{"formula": "Sc4AuZnGa2", "sg": "R-3m", "case": "Cd substituting for Zn, 1 in 4", "xc": "DFT-PBEsol", "substitution energy E_sub [eV]": 0.23}
{"formula": "SnGe5Si2", "sg": "Pmm2", "case": "lead atom occupying a tin lattice site, 1 in every 4 substituted", "xc": "DFT-HSE06", "substitution energy E_sub [eV]": 0.64}
{"formula": "La2CaO4", "sg": "Fd-3m", "case": "sulfur atom occupying an oxygen lattice site, 1 in every 32 substituted", "xc": "SCAN+rVV10", "remark": "doubtful: it includes the strain energy of another functional's geometry", "substitution energy E_sub [eV]": 2.28}
{"formula": "A15 Nb3Si", "case": "cobalt atom occupying a niobium lattice site, 1 in every 24 substituted", "xc": "r2SCAN+rVV10", "substitution energy E_sub [eV]": 0.30}
{"formula": "dinickel boride", "sg": "I4/mcm", "case": "rhodium atom occupying a nickel lattice site, 1 in every 16 substituted", "xc": "r2SCAN+rVV10", "substitution energy E_sub [eV]": 0.34}
{"formula": "Pd5ScTe", "sg": "P4/mmm", "case": "sulfur atom occupying a tellurium lattice site, 1 in every 4 substituted", "xc": "MACE-MPA-0 (machine-learned potential)", "substitution energy E_sub [eV]": 0.64}
{"formula": "RuNb3", "sg": "Pm-3n", "case": "tantalum atom occupying a niobium lattice site, 1 in every 24 substituted", "xc": "DFT-r2SCAN", "substitution energy E_sub [eV]": -0.09}
{"formula": "Ga3In5As8", "sg": "R3", "case": "lead atom occupying a gallium lattice site, 1 in every 6 substituted", "xc": "DFT-r2SCAN", "substitution energy E_sub [eV]": 0.76}
{"formula": "ditantalum pentoxide", "sg": "Cmmm", "case": "antimony atom occupying a tantalum lattice site, 1 in every 8 substituted", "xc": "mBEEF", "remark": "doubtful: it includes the strain energy of another functional's geometry", "substitution energy E_sub [eV]": 5.31}
{"formula": "Al5Ga4Zn", "sg": "P-1", "case": "tin atom occupying a gallium lattice site (site 2 of 2), 1 in every 20 substituted", "xc": "DFT-PBEsol", "substitution energy E_sub [eV]": 0.48}
{"formula": "Sb2AsS2", "sg": "C2/m", "case": "calcium atom occupying an antimony lattice site (3-fold site), 1 in every 12 substituted", "xc": "rev-vdW-DF2", "substitution energy E_sub [eV]": -2.26}
{"formula": "In5Ga2P3Sb4", "sg": "Cm", "case": "Hg substituting for In (site 3 of 5), 1 in 15", "xc": "r2SCAN+SOC", "remark": "doubtful: it includes the strain energy of another functional's geometry", "substitution energy E_sub [eV]": 0.72}
{"formula": "wurtzite-stannite CdCu2SiS4", "case": "palladium atom occupying a cadmium lattice site, 1 in every 4 substituted", "xc": "DFT-r2SCAN", "substitution energy E_sub [eV]": 1.75}
{"formula": "WNb3HfC5", "sg": "R3m", "case": "titanium atom occupying a tungsten lattice site, 1 in every 4 substituted", "xc": "r2SCAN+SOC", "remark": "doubtful: it includes the strain energy of another functional's geometry", "substitution energy E_sub [eV]": -3.10}
{"formula": "In2NP", "sg": "P3m1", "case": "Si substituting for In (site 2 of 6), 1 in 18", "xc": "MACE-MPA-0 (machine-learned potential)", "substitution energy E_sub [eV]": -1.00}
{"formula": "KTlTe5", "sg": "Cm", "case": "Hg substituting for Tl, 1 in 4", "xc": "DFT-HSE06", "substitution energy E_sub [eV]": 1.13}
{"formula": "CuPt3Sc3Ge2", "sg": "P31m", "case": "zirconium atom occupying a scandium lattice site, 1 in every 9 substituted", "xc": "PET-OMAD-S (machine-learned potential)", "substitution energy E_sub [eV]": 0.18}
{"formula": "CdY2Se4", "sg": "I41/amd", "case": "chlorine atom occupying a selenium lattice site, 1 in every 16 substituted", "xc": "SevenNet-0+D3(BJ) (machine-learned potential)", "substitution energy E_sub [eV]": -0.69}
{"formula": "LaCuO3", "sg": "R-3c", "case": "Mg substituting for La, 1 in 8", "xc": "DFT-HSE06", "remark": "doubtful: it includes the strain energy of another functional's geometry", "substitution energy E_sub [eV]": 5.36}
{"formula": "AlAuTi", "sg": "I4mm", "case": "indium atom occupying an aluminum lattice site, 1 in every 9 substituted", "xc": "OFR2", "remark": "doubtful: it includes the strain energy of another functional's geometry", "substitution energy E_sub [eV]": 0.74}
{"formula": "Sn3TiSSe7", "sg": "Pm", "case": "antimony atom occupying a selenium lattice site (site 3 of 7), 1 in every 14 substituted", "xc": "rVV10", "remark": "doubtful: a label or description may not fit the structure that was computed", "substitution energy E_sub [eV]": 0.43}
{"formula": "Zr3Hf2C2N3", "sg": "R3m", "case": "boron atom occupying a carbon lattice site (next to 3 Hf and 3 Zr), 1 in every 8 substituted", "xc": "vdW-DF-cx", "remark": "doubtful: it includes the strain energy of another functional's geometry", "substitution energy E_sub [eV]": 1.21}
{"formula": "ZnAuZr2", "sg": "I4/mmm", "case": "magnesium atom occupying a zinc lattice site, 1 in every 8 substituted", "xc": "r2SCAN+rVV10", "substitution energy E_sub [eV]": 0.64}
{"formula": "Ga3N2P", "sg": "Imm2", "case": "silicon atom occupying a phosphorus lattice site, 1 in every 5 substituted", "xc": "BEEF-vdW", "remark": "doubtful: it includes the strain energy of another functional's geometry", "substitution energy E_sub [eV]": 2.22}
{"formula": "Zn2Si2P3As", "sg": "C2", "case": "tin atom occupying an arsenic lattice site, 1 in every 4 substituted", "xc": "DFT-HSE06", "remark": "doubtful: it includes the strain energy of another functional's geometry", "substitution energy E_sub [eV]": 2.32}
{"formula": "ZnRuTi2", "sg": "P4/mmm", "case": "nickel atom occupying a zinc lattice site, 1 in every 8 substituted", "xc": "DFT-HSE06", "substitution energy E_sub [eV]": 0.07}
{"formula": "InPt2Ba5", "sg": "Fmmm", "case": "cadmium atom occupying an indium lattice site, 1 in every 4 substituted", "xc": "DFT-HSE06", "substitution energy E_sub [eV]": 0.52}
{"formula": "VMoSe2Te2", "sg": "P3m1", "case": "tungsten atom occupying a molybdenum lattice site, 1 in every 4 substituted", "xc": "DFT-PBEsol", "remark": "doubtful: it includes the strain energy of another functional's geometry", "substitution energy E_sub [eV]": 0.52}
{"formula": "La2ZnPtO6", "sg": "P21/c", "case": "Se substituting for O (site 3 of 3), 1 in 24", "xc": "DFT-r2SCAN", "substitution energy E_sub [eV]": 4.29}
{"formula": "AgSe2NbO7", "sg": "Cmcm", "case": "aluminum atom occupying a selenium lattice site, 1 in every 8 substituted", "xc": "HSE06+D3(BJ)", "substitution energy E_sub [eV]": -3.25}
{"formula": "In2Hf6S", "sg": "Fm-3m", "case": "zinc atom occupying an indium lattice site, 1 in every 8 substituted", "xc": "DFT-HSE06", "remark": "doubtful: it includes the strain energy of another functional's geometry", "substitution energy E_sub [eV]": 1.02}
{"formula": "BaGaBO3F2", "sg": "P63/m", "case": "Zn substituting for Ga, 1 in 6", "xc": "r2SCAN+D3(BJ)", "substitution energy E_sub [eV]": 3.64}